Computed values

When Al1 N1 W2 (P63/mmc) (-2% equibiaxial strain in (11-20)) is calculated with PBE, the calculated E_g is 0.0 eV.

We ran r2SCAN on Ge3 Ni1 Pt5 Si1 (Amm2) (+2.25% shear, axes [010] and [100]) and found that its calculated E_g is 0.0 eV.

When La2 Lu1 O6 Y1 (Pm) (uniaxially strained by -2% along [001]) is calculated with PBE0@PBE, the calculated E_g is 6.6 eV.

When C5 Pb1 Si4 (P3m1) is calculated with PBE, the calculated E_g is 0.2 eV.

When In1 N5 Sc4 (R-3m) (+0.75% equibiaxial strain in (0001)) is calculated with PBEsol, the calculated E_g is 0.4 eV.

When AuZn3 (Pm-3m) is calculated with LAK, the calculated E_g is 0.0 eV. In the lab, AuZn3 (primitive cubic, Pm-3n) shows a band gap of 0 eV (a metal, no gap).

We ran PBE on Cd3 S1 Te2 (I-4m2) and found that its calculated E_g is 0.5 eV.

We ran GLLB-SC on Ba2 O6 Sn1 Ti1 (P4/mmm) (uniaxially strained by +3% along [001]) and found that its calculated E_g is 4.0 eV.

We ran r2SCAN on Ge6 Ti1 V1 W1 (P2) and found that its calculated E_g is 0.0 eV.

We ran r2SCAN+rVV10 on LuGa2AlSe6 (R3) and found that its calculated E_g is 0.6 eV.

When an atomically thin sheet of Ga1 In5 Se6 is calculated with HSE06@PBE, the calculated E_g is 2.2 eV.

We ran HSE06@PBE on Cd2 S1 Te1 (P-4m2) (+1.5% equibiaxial strain in (110)) and found that its calculated E_g is 1.0 eV.

We ran PBE+D4 on B2 Ba2 Ca1 O6 (C2/m) ((001)-plane biaxial strain: -3%, cell clamped out of plane) and found that its calculated E_g is 4.2 eV.

We ran r2SCAN on B4 Hf1 Ti1 (P6/mmm) (+3.6% strain along [0001], no Poisson relaxation) and found that its calculated E_g is 0.0 eV.

When O2 Si1 (P41212) (under 6 GPa pressure) is calculated with HSE06@PBE, the calculated E_g is 7.8 eV. Experimentally, O2 Si1 (quartz, P3121) at ambient pressure has a band gap of 9.0 eV (approximate).

When Ge1 Si1 Ti2 (C2/m) (+5.4% shear, axes [001] and [010]) is calculated with r2SCAN, the calculated E_g is 0.0 eV.